Simulation summary

Tl2ZnF4 in I4/mmm, (100) surface, 4.1 Å film; LDA; γ_surf: 0.35 J m⁻²
tetragonal HgCu2SiS4(1 0 0) slab in I-42m, 5.4 Å slab; HSEsol+SOC; ionization potential (IP): 6.46 eV
tetragonal CaRbF3 in P4/mbm; r²SCAN; enthalpy of formation: -3.72 eV/atom
Hf5NbN6 in R32, Ti substituting for Hf (site 2 of 2), 1 in 20; mTASK; DOS within ~0.4 eV of EF: 0.255 states/eV per atom
hexagonal Nb2TiN3 in P-6m2; mBEEF; DOS within ~0.4 eV of EF: 0.356 states/eV per atom
tetragonal Ga3Au4La2Si in P-4m2, neutral Si on the Ga site (4-fold site), 30-atom simulation cell; HSE; DOS within ~0.4 eV of EF: 0.396 states/eV per atom
WP2 in C2/m, Al substituting for W, 1 in 12; r²SCAN; DOS within ~0.4 eV of EF: 0.290 states/eV per atom
Hf2NbC3 in I4/mmm, (001) surface, 20.4 Å film; r²SCAN; vacuum work function: 3.52 eV
ZrTiGe2O8 in Cmm2; GW (G0W0@HSE06); theoretical maximum bandgap in the neighbourhood of the Fermi energy: 4.088 eV; theoretical E_LUMO − E_HOMO: 4.088 eV
monoclinic V3BaO8 in P21/m, Cl incorporated on the O sublattice (site 6 of 6), dopant: Cl, 6.25%; TASK; cell spin magnetic moment: 3 μ_B; maximum local spin moment: 1.092 μ_B
rhombohedral RbBrF6(11-20) slab in R-3m, 11.7 Å slab; GGA-PBEsol; E_vac − E_CBM: 4.69 eV
NaCl-type ScS, Mn incorporated on the Sc sublattice, 1 out of 16; SOGGA; DOS within ~0.4 eV of EF: 0.507 states/eV per atom; degree of spin polarisation around EF: -6.86 %; cell spin magnetic moment: 3.966 μ_B; maximum local spin moment: 3.856 μ_B
rhombohedral Po2Bi2Se in R-3m, I incorporated on the Se sublattice, 1 out of 7; r²SCAN+D3(BJ); lattice parameter a: 4.412 Å; c-axis lattice parameter: 30.90 Å; average distance from the impurity site to the 6 nearest atoms: 3.343 Å; ΔV/V (per-atom volumes): 1.318 %
monoclinic Al2Ga3N2P3 in Cm; HSE; theoretical direct gap Eg,dir: 1.295 eV
Zr3PtPd2Zn3 in P-62m, (10-10) surface, 6.2 Å film; LDA (remark: doubtful: it includes the strain energy of another functional's geometry); γ_surf: 2.41 J m⁻²
orthorhombic GaCu2Y2(1 1 0) slab in Cmmm, 11.6 Å slab; GGA-PBEsol; vacuum work function: 3.10 eV
MgMn2Rh3 in P4/mmm, Cd substituting for Mg, 1 in 4; HSE (remark: doubtful); cell spin magnetic moment: 37.6 μ_B
monoclinic ZnCd3Se2Te2 in Pm, In incorporated on the Cd sublattice (site 2 of 3), 1 out of 12; r²SCAN; lattice parameter a: 7.268 Å; unit-cell edge length b: 4.424 Å; c-axis lattice parameter: 7.626 Å; average distance from the impurity site to the 4 nearest atoms: 2.824 Å; ΔV/V (per-atom volumes): 1.227 %
rhombohedral Zn3CoMg2 in R-3m, neutral Mg vacancy, 24-atom simulation cell; GGA-PBEsol; DOS within ~0.4 eV of EF: 0.491 states/eV per atom
monoclinic In3ScLi4Te8 in C2/m; GGA-PBEsol; transverse elastic wave velocity in the polycrystal: 1.669 km s⁻¹; Debye temperature from elastic wave velocities: 188.0 K
BaZrO3 in I4/mcm, Ca substituting for Zr, 12.5% Ca; GGA-PBEsol (remark: doubtful: the moment doesn't fit the electron count, so bands are partly filled on this k-mesh); cell spin magnetic moment: 1.627 μ_B; maximum local spin moment: 0.188 μ_B
triclinic Ni3PdFe(0 0 1) slab in P-1, 10.7 Å slab; PET-OMat-S (machine-learned potential); γ_surf: 2.55 J m⁻²
monoclinic Pt3VS4Se4 in Pm, 2D sheet, layer number N = 1; vdW-DF (remark: doubtful); E_vac − E_CBM: 5.14 eV
monoclinic Ga2In3Sc3N8 in C2/m, neutral In vacancy (site 1 of 2), 48-atom simulation cell; GGA-PBEsol (remark: doubtful: the moment doesn't fit the electron count, so bands are partly filled on this k-mesh); cell spin magnetic moment: 2.205 μ_B; maximum local spin moment: 0.260 μ_B